First-principles data

Calculations on Ta₄TiC₅(010) (Immm, #71) (t_film = 8.8 Å) with vdW-DF-C09 (remark: doubtful: it includes the strain energy of another functional's geometry) yield a surface energy of 2.15 J/m2.
With PBEsol, we obtain for YScAuAg(110) (F4̄3m, #216) (t_film = 7.4 Å) a surface energy of 1.18 J/m2.
With PET-OMAD-S (machine-learned potential), we obtain for Cd₂ZnSe₃(010) (Imm2, #44) (t_film = 12.6 Å) a surface energy of 0.34 J/m2.
Calculations on L1₂-ordered Pt₃Ag(311) (t_film = 7.1 Å) with r2SCAN+SOC yield a surface energy of 1.79 J/m2.
Calculations on the (100) surface of BaSr2Zn4 (Immm) (6.6 Å film) with r²SCAN yield a surface energy of 0.60 J/m2.
With MACE-MPA-0 (machine-learned potential), we obtain for Rh₃Co₄(112̄0) (R3m, #160) (t_film = 5.2 Å) a surface energy of 2.24 J/m2.
With HSE03, we obtain for La₂PtSe(101̄0) (R3̄m, #166) (t_film = 12.0 Å) (remark: doubtful: it includes the strain energy of another functional's geometry) a surface energy of 1.03 J/m2.
With HSE06, we obtain for W₂Co₃Pt₄(100) (C2/m, #12) (t_film = 12.1 Å) (remark: doubtful: it includes the strain energy of another functional's geometry) a surface energy of 2.83 J/m2.
Calculations on the (10-10) surface of La6In2Al (P-62m) (7.3 Å film) with r²SCAN yield a surface energy of 0.88 J/m2.
With r2SCAN+rVV10, we obtain for RbNiInCl₆(112̄0) (P312, #149) (t_film = 12.7 Å) (remark: doubtful: it includes the strain energy of another functional's geometry) a surface energy of 0.31 J/m2.
With PET-MAD-S 1.6 (machine-learned potential), we obtain for the (001) surface of Zr2ZnN (Cmcm) (6.6 Å film) a surface energy of 1.81 J/m2.
Calculations on Ag₄In(0001) (R3̄m, #166) (t_film = 11.7 Å) with r2SCAN+SOC (remark: doubtful: it includes the strain energy of another functional's geometry) yield a surface energy of 0.99 J/m2.
Calculations on the (010) surface of Na2TiNi2S4 (C2/m) (5.2 Å film) with SevenNet-0 (machine-learned potential) yield a surface energy of 0.55 J/m2.
With MACE-MPA-0 (machine-learned potential), we obtain for the (010) surface of Sr6SeTe5 (C2/m) (20.8 Å film) a surface energy of 0.57 J/m2.
Calculations on a (001) slab of polonium (Po) (Pm3̄m, #221) (t_film = 9.9 Å) with HSE06 (remark: doubtful: it includes the strain energy of another functional's geometry) yield a surface energy of 0.14 J/m2.
Calculations on CaNbIr₂Al(100) (I4̄m2, #119) (t_film = 6.2 Å) with PBEsol yield a surface energy of 1.73 J/m2.